Computed values

low-cristobalite SiO₂(101) carrying 4.9 single (non-geminal) silanols per nm², reaction O-H* + Ru(EtCp)2 → O-Ru(EtCp)* + EtCpH (Ru(EtCp)2 = bis(ethylcyclopentadienyl)ruthenium) at a full inhibitor layer of (dimethylamino)trimethylsilane (bound by SiMe3(NMe2) + H* → SiC3H9* + C2H7N; 2.5 per nm²), less one molecule per cell,, 1.63 nm² supercell, gas pressure 10 Pa; transition-state theory on optB88-vdW//r2SCAN+rVV10 (remark: not checked against measurements; from a constrained structure, not a true saddle; with estimated vibrations); activation energy of the reaction from the adsorbed state, from the local Arrhenius slope at 250 °C: 2.30 eV; log10 of the rate constant from the adsorbed state in s⁻¹ at 250 °C: -11.1; log10 of the backward rate constant (s⁻¹) at 250 °C: 4.1; log10 of the reactive sticking probability at 250 °C: -19.7